orthorhombic Ca3PtAg2 [Cmmm]; r²SCAN; width of hyperbolic range: 0.00 eV; mean interband ε2 from 800 to 2500 nm: 15
tetragonal Rb2PaO4 [I4/mmm]; r²SCAN; permittivity at 633 nm (ε1): 4.3; permittivity at 633 nm (ε2): 1.1
trigonal Tl3CdNi2F9 [P-3m1]; HSE; sizes of the largest moments within atomic spheres (Ni): 1.76 μB
tetragonal Li2EuGeO4 [I-42m]; HSE; calculated least direct gap: 2.11 eV
tetragonal Hf4Ru12C3 [P4/mmm]; r²SCAN; states at Fermi level with spin-orbit coupling: 0.54 per eV per atom; cohesive energy with spin-orbit coupling: 6.69 eV/atom
rhombohedral W2Cr3Fe [R-3m]; r²SCAN; states at Fermi level with spin-orbit coupling: 0.99 per eV per atom; cohesive energy with spin-orbit coupling: 4.81 eV/atom
trigonal Ca2CuZn6 [P-3m1]; r²SCAN; mean Bader charge (Ca): 1.35 e; mean Bader charge (Cu): -0.63 e; mean Bader charge (Zn): -0.34 e
K3Ac3PaS8 [R-3m]; r2SCAN+rVV10; energy above hull: 50 meV/atom; cohesive energy: 5.17 eV/atom; density: 4.46 g/cm³; formation energy with spin-orbit coupling: -2.117 eV/atom
trigonal MnCo2 [P-3m1]; r²SCAN; resistivity times mean free path along worst axis: 8.89 ×10⁻¹⁶ Ω m²; spin polarisation of current: 57 %
monoclinic C18H13BrN2O2 [Pc]; r2SCAN+rVV10; electron effective mass: 3.10 m_e
tetragonal Au2Be [I4/mmm]; r²SCAN; field gradient Vzz (Be): -0.01 ×10²¹ V/m²
monoclinic B4O5F2 [C2/m]; r2SCAN+rVV10; hole mass (along c): 1.4 m_e; hole mass (along b): 1.5 m_e
orthorhombic KTaWO6 [Ima2]; r²SCAN; nearest neighbours (W–O): 1.76 Å; nearest neighbours (Ta–O): 1.94 Å; nearest neighbours (K–O): 2.76 Å
Tb2Mg [I4/mmm]; r²SCAN; absorption of a small sphere in water (400 to 700 nm): 17 μm²/μm³; absorption of a small sphere in water (700 to 1350 nm): 6.1 μm²/μm³
orthorhombic La2RhS [Cmcm]; r2SCAN+rVV10; unscreened plasma energy of free electrons: 3.57 eV; least unscreened plasma energy over polarisations: 1.22 eV; lowest plasmon: 11.75 eV; sunlight absorbed by an opaque piece: 47 %; daylight through a 10 nm film: 37 %; width of hyperbolic range: 0.00 eV
rhombohedral Mn2FeNbO6 [R3]; r2SCAN+U; bulk over shear modulus: 2.54; longitudinal sound speed: 6.96 km/s; transverse sound speed: 3.54 km/s; mean sound speed: 3.97 km/s; Debye temperature: 528 K; minimum lattice thermal conductivity: 1.6 W/(m K)
Cu2CdGeTe2S2 [C2]; r²SCAN; bulk over shear modulus: 2.43; longitudinal sound speed: 4.19 km/s; transverse sound speed: 2.16 km/s; mean sound speed: 2.42 km/s; Debye temperature: 250 K; minimum lattice thermal conductivity: 0.57 W/(m K)
monoclinic Pb3GeO5 [P21]; r²SCAN; electron density of states mass: 1.0 m_e; effective density of conduction states at 300 K: 2.6e+19 per cm³; distance to the next conduction band: 0.30 eV; hole mass: 1.8 m_e; hole density of states mass: 2.2 m_e; effective density of valence states at 300 K: 8.3e+19 per cm³
hexagonal La3Mg3Pd2Au [P-62m]; r²SCAN; volume: 24.4 Å³/atom
hexagonal YPdPtIn [P-6m2]; r²SCAN; interband ε2 (0.5 eV): 97; interband ε2 (0.75 eV): 47; interband ε2 (1 eV): 25; interband ε2 (1.25 eV): 19; interband ε2 (1.5 eV): 13; interband ε2 (2 eV): 8.9
triclinic Pb(HF)2(AsF6)2 [P-1]; r2SCAN+rVV10; mean Bader charge (Pb): 1.71 e; mean Bader charge (As): 3.26 e; mean Bader charge (H): 0.76 e; mean Bader charge (F): -0.70 e
tetragonal Ru2Rh9Pt [P4/mmm]; r²SCAN; electrons per atom (filled shells, Ru 4d): 7.1; band centre from the Fermi level (filled shells, Ru 4d): -3.09 eV; electrons per atom (filled shells, Rh 4d): 8.1; band centre from the Fermi level (filled shells, Rh 4d): -3.20 eV; electrons per atom (filled shells, Pt 5d): 8.9; band centre from the Fermi level (filled shells, Pt 5d): -3.85 eV
orthorhombic Cs2CaZnAs2 [Ibam]; r2SCAN+rVV10; electron density of states mass: 0.55 m_e; effective density of conduction states at 300 K: 1e+19 per cm³; distance to the next conduction band: 0.30 eV; hole mass: 1.5 m_e; hole density of states mass: 4.6 m_e; effective density of valence states at 300 K: 2.5e+20 per cm³
AlV4S8 [F-43m]; r²SCAN; states at the Fermi level per eV per atom of its element (Al 3p): 0.013; states at the Fermi level per eV per atom of its element (V 3d): 0.57; states at the Fermi level per eV per atom of its element (S 3p): 0.052